First-principles data

Calculations on the ligand transfer F* + HBr → Br* + HF, which hands Br to a top Mg atom (originally bonded to 5 F) on MgF2(110) facet (1.58 nm² cell) with RPBE//r²SCAN+rVV10 (remark: r2SCAN+rVV10 missed its lab check on barriers; no saddle was found; the ligand ends on another atom) yield a barrier height measured from the adsorbed state of 0.86 eV.

With HSE06-D3(BJ)//r²SCAN+rVV10, we obtain for the reaction Y-O-H* + Sn(NMe2)4 → Y-O-Sn(NMe2)3* + HNMe2 (next cycle's ligand exchange; following O-H* + YCp3 → O-Y(C5H5)2* + CpH and then O-Y(C5H5)2* + H2O → O-Y(C5H5)(OH)* + CpH and then O-Y(C5H5)(OH)* + H2O → O-Y(OH)2* + CpH; the grafted Y is bonded to three O and one OH of the surface) on α-cristobalite SiO2(101) slab with 4.9 single Si–OH groups per square nanometer of surface (1.63 nm² cell) (remark: r2SCAN+rVV10 missed its lab check on barriers; a barrierless path may exist; a surface group had already gained or lost an atom, unlike in the equation; the starting fragment isn't quite the equation's) an intrinsic activation energy (adsorbed state to transition state) of 0.35 eV, an E_TS relative to the separated reactants of -1.36 eV, an activation barrier for the reverse reaction, starting from the adsorbed products of 1.13 eV and an overall barrier for reaction and desorption, taken as the largest uphill energy difference from any earlier to any later state of 0.98 eV.

With HSE06-D3(BJ)//r²SCAN+rVV10, we obtain for the reaction O-H* + Zr(NEtMe)4 → O-Zr(NEtMe)3* + HNEtMe (first ligand exchange) on hydroxyl-terminated hexagonal La2O3(0001) with a surface OH density of 10.0 nm⁻² (1.20 nm² cell) (remark: r2SCAN+rVV10 missed its lab check on barriers; crowded by its periodic images) a ΔE‡ (from the adsorbed state) of 0.21 eV, a transition state energy with respect to the isolated reactants of -2.00 eV and an E_a,rev (from adsorbed products) of 0.45 eV.

With rev-vdW-DF2//r²SCAN+rVV10, we obtain for the etch step H(g) → H (on the site's neighbour Ge), with the surface's Ge-Ge parted (the first reaction of H• near the Ge-Ge back bond of (*Ge)2(*GeBr)GeBr) on Ge(100)-2×1 with the dangling bond of every dimer atom saturated by one Br (1.28 nm² cell) (remark: r2SCAN+rVV10 missed its lab check on barriers; a lower path may exist; another bond may react more easily; semilocal DFT tends to lower or remove radicals' barriers; the saddle may be that of another motion) a barrier height ΔE‡ above the adsorbed pre-reaction complex of 0.02 eV, a barrier height relative to the separated reactants of -0.07 eV, a backward barrier of 1.14 eV and an overall activation barrier ΔE‡ (largest uphill difference between any state and a subsequent one) of 0.02 eV.

Calculations on the reaction Si(SiH3)4(g) + H* → Si(SiH3)3* + SiH4(g) (exchange with a surface group; the two bonds swap partners) at a surface Si atom on H-covered Si(111) (1.15 nm² cell) with HSE06-D3(BJ)//r²SCAN+rVV10 with a ωB97M-V cluster correction (remark: not checked against measurements) yield a ΔE‡ (from the adsorbed state) of 2.56 eV, a transition state energy with respect to the isolated reactants of 2.06 eV, an E_a,rev (from adsorbed products) of 2.87 eV and an energetic span of the reaction path, desorption included (largest rise from any state to a later one) of 2.56 eV.

Calculations on the etch step (*N)2(*NH)SiCl + HF(g) → (*N)2SiClF···*NH2 (HF adding across the Si-N back bond (to *NH)) on (0001) surface of β-Si3N4 terminated by NH2 (6.0 nm⁻²) and NH (6.0 nm⁻²) (1.50 nm² cell) with HSE06-D3(BJ)//r²SCAN+rVV10 (remark: r2SCAN+rVV10 missed its lab check on barriers; a higher saddle may lie on the way) yield a barrier height ΔE‡ above the adsorbed pre-reaction complex of 1.71 eV.

With rev-vdW-DF2//r²SCAN+rVV10, we obtain for the ligand transfer F* + AlCl(CH3)2 → Cl* + AlF(CH3)2, which hands Cl to a top Zr atom (originally bonded to 5 F and 3 O; already with 1 Cl in place of as many F) on fluorinated m-ZrO2(-111) with 18.0 F/nm² (1.33 nm² cell) (remark: r2SCAN+rVV10 missed its lab check on barriers; a lower path may exist; the starting surface has a lower form; the surface is metastable, as it has a lower form) a barrier height measured from the adsorbed state of 0.81 eV, a TS energy relative to separated reactants of -0.41 eV and a reverse activation barrier relative to the adsorbed products of 0.27 eV.

Calculations on the reaction WF6 → WF5* + F* (dissociative adsorption) on InGaZnO4 (amorphous, bare surface) (1.16 nm² cell) with HSE06-D3(BJ)//r²SCAN+rVV10 (remark: r2SCAN+rVV10 missed its lab check on barriers; a lower path may exist; one patch of a glass that a learned potential made; other bonds change too) yield an E_a from the initial state of the path of 0.14 eV, an E_TS relative to the separated reactants of -2.28 eV and a reverse activation barrier E_a,r of 0.35 eV.

Calculations on the ligand transfer F* + CCl4 → Cl* + CFCl3, which hands Cl to a top Al atom (originally bonded to 2 O and 2 F) on (0001) surface of fluorinated α-Al2O3, 10.2 F atoms/nm² (1.37 nm² cell) with RPBE//r²SCAN+rVV10 (remark: r2SCAN+rVV10 missed its lab check on barriers; the starting site has a lower form) yield a barrier height measured from the adsorbed state of 0.67 eV, a TS energy relative to separated reactants of 1.08 eV, a reverse activation barrier relative to the adsorbed products of 0.70 eV and an effective barrier including desorption, defined as the largest rise from any state to a later state of 1.08 eV.

Calculations on the reaction I* + H* → HI(g) (recombinative desorption) at an adatom and the nearest rest atom (Si-I and Ge-H) on otherwise clean Si(111)2×2 with adatoms (1.54 nm² cell) with rev-vdW-DF2//r²SCAN+rVV10 (remark: r2SCAN+rVV10 missed its lab check on barriers; no saddle was found) yield a reaction barrier of 1.97 eV.

Calculations on the reaction Cl* + H* → HCl(g) (recombinative desorption) at two top atoms that face each other across a trough (Ga-Cl and N-H) on GaN (10-10) surface, otherwise clean (1.32 nm² cell) with r²SCAN+rVV10 (remark: this method missed its lab check on barriers; no saddle was found) yield a reaction barrier of 2.87 eV.

With r²SCAN+rVV10, we obtain for the reaction Ti-O + NH3 → Ti-NH2 + H-O of one molecule with one Ti-O bond in amorphous SrTiO3 (at one 1.83 Å bond picked as typical, with the attacked Ti bonded to 5 O, and the leaving O to 2 Ti and 2 Sr at angles of 90°, 94° and 129° to the bond) (remark: barely checked against measurements; a learned potential made the glass; other bonds change too; probably about 0.2 eV too low, to judge by coupled cluster on molecules; the search is unsure in glasses with a metal; includes the molecule's move from another atom, where it may react more easily; the attacked bond doesn't fully break) a barrier to reaction from the molecule's energetically most favourable state beside the bond of 1.08 eV.

Calculations on the reaction SbH3(g) → SbH2* + H* (dissociative adsorption; SbH2 goes to the In atom and H to the P atom) at the two atoms of one dimer (bare In and bare P) on clean InP(001)-2×4 with mixed dimers (2.77 nm² cell) with RPBE//r²SCAN+rVV10 (remark: r2SCAN+rVV10 missed its lab check on barriers) yield an intrinsic activation energy (adsorbed state to transition state) of 0.57 eV, an E_TS relative to the separated reactants of 0.56 eV and a reverse activation barrier E_a,r of 1.44 eV.

Calculations on the reaction Ga(CH3)3(g) → Ga(CH3)2* + CH3* (dissociative adsorption; Ga(CH3)2 goes to the As atom and CH3 to the Ga atom) at two top atoms that face each other across a trough (bare Ga and bare As) on clean GaAs (110) facet (1.35 nm² cell) with r²SCAN+rVV10 (remark: this method missed its lab check on barriers; a lower path may exist; no saddle was found) yield an activation barrier relative to the start of the reaction pathway of 0.00 eV.

Calculations on the reaction SiF4(g) → SiF3* + F* (dissociative adsorption) at two neighbouring top atoms (bare C and bare C) on otherwise H-covered 4H-SiC(000-1) (0.98 nm² cell) with rev-vdW-DF2//r²SCAN+rVV10 (remark: r2SCAN+rVV10 missed its lab check on barriers; a barrierless path may exist; a lower path may exist; its electronic state is in doubt) yield a ΔE‡ (from the adsorbed state) of 0.34 eV, a transition state energy with respect to the isolated reactants of 0.06 eV, a reverse activation barrier E_a(rev) of 2.09 eV and an E_a,overall (largest energy increase from any state to a later one) of 0.34 eV.

With PBE0-D3(BJ) on r²SCAN+rVV10 geometries, we obtain for the reaction Te-O + H2O → Te-OH + H-O of one molecule with one Te-O bond in amorphous TeO2 network (at one 2.13 Å bond picked as typical, with the attacked Te bonded to 4 O, and the leaving O to 2 Te at an angle of 132° to the bond) (remark: barely checked against measurements; a learned potential made the glass; other bonds change too; probably about 0.2 eV too low, to judge by coupled cluster on molecules) a barrier to reaction from the molecule's energetically most favourable state beside the bond of 1.36 eV.